DFT results

Q: What does r²SCAN give for ordered In₀.₂₅Al₀.₇₅P₀.₅Sb₀.₅ (Amm2)?
A: The hole mass (harmonic mean over directions) is 0.207 m_e and the highest zone-centre vibration of the computed cell is 373.1 cm⁻¹.

Task: estimate the WC result for LiRbTe (F-43m) (remark: doubtful).
Answer: hole mass (harmonic mean over directions) 6.570 m_e

Task: estimate the PBEsol result for Al₃PAsSb (Cm).
Answer: hole mass (harmonic mean over directions) 0.239 m_e, shear modulus (Hill average) 36.59 GPa, Young's modulus (Hill average) 93.02 GPa, Poisson's ratio (Hill average) 0.271 and Vickers hardness (empirical estimate) 5.524 GPa

Q: What does r²SCAN give for ordered Mg₀.₆Zn₀.₄Se (I4̄m2)?
A: The hole mass (harmonic mean over directions) is 0.461 m_e.

Q: What does BEEF-vdW give for Cu₂MnZrS₄ (Fmm2) (remark: doubtful)?
A: The hole mass (harmonic mean over directions) is 1.219 m_e.

Q: What does PBEsol give for ordered Cd₀.₂Zn₀.₈Se₀.₆Te₀.₄ (Imm2)?
A: The hole mass (harmonic mean over directions) is 0.183 m_e, the shear modulus (Hill average) is 23.13 GPa, the Young's modulus (Hill average) is 60.97 GPa, the Poisson's ratio (Hill average) is 0.318 and the longitudinal speed of sound in a polycrystal is 3.928 km/s.

Task: estimate the rev-vdW-DF2 result for Pb₃MgSe₂Te₂ (R3m).
Answer: hole mass (harmonic mean over directions) 0.137 m_e

Task: estimate the PBEsol result for CsRb2TcO4 (I-4) (remark: doubtful).
Answer: hole mass (harmonic mean over directions) 4.915 m_e

Q: What does PBEsol give for ordered ZnGe₀.₅Si₀.₅Sb₀.₅P₁.₅ (P1)?
A: The hole mass (harmonic mean over directions) is 0.200 m_e, the shear modulus (Hill average) is 45.34 GPa, the Young's modulus (Hill average) is 113.6 GPa, the Poisson's ratio (Hill average) is 0.253 and the longitudinal speed of sound in a polycrystal is 5.579 km/s.

Q: What does r²SCAN give for CdMg4S2Se3 (Imm2) (remark: doubtful)?
A: The hole mass (harmonic mean over directions) is 0.721 m_e.

Q: What does TM give for Lu2TeSeH2 (P-6m2) (1 + 1 superlattice)?
A: The hole mass (harmonic mean over directions) is 0.189 m_e.

Task: estimate the r2SCAN+SOC result for FrCsAg₂Te₂ (P3̄m1).
Answer: hole mass (harmonic mean over directions) 0.151 m_e